Calculated properties

[LAK on r2SCAN geometries] a-InGaZnO (In:Ga:Zn = 2:1:3), In atom (bonded to 6 O at 2.11 to 2.29 Å), non-defective cell, melt-quench realization 5 (remark: such values missed their lab check, which had only other elements; a learned potential made the glass): C_Q(¹¹⁵In) = -170 MHz
[LAK on r2SCAN geometries] Ga-Zn-O in the amorphous phase (Ga:Zn at. ratio 1:5), Zn atom (bonded to 4 O; 3.60 Å from the defect) at an O vacancy holding one H (charge +1; as H on metal; the missing O was bonded to 1 Ga and 2 Zn; nearest metals Zn at 1.7 Å, Zn at 1.8 Å, Ga at 2.9 Å, Zn at 3.0 Å and Zn at 3.5 Å) (remark: such values missed their lab check; a learned potential made the glass): ⁶⁷Zn C_Q = 22.4 MHz